Calculated properties

In the lab, TaN (phase not stated) shows a formation enthalpy of -58.2 kcal/mol (298 K). δ-tantalum mononitride was studied in r2SCAN, where its enthalpy of formation equals -0.96 eV per atom.
Within PBEsol, NaCaLa(O2)F4 (Cm) is found to have an enthalpy of formation of -3.07 eV per atom.
cubic MgZr (Pm-3m) was studied in r2SCAN, where its enthalpy of formation equals 0.08 eV per atom.
tetragonal Cd4S3Se (I-42m) was studied in r2SCAN, where its enthalpy of formation equals -0.79 eV per atom.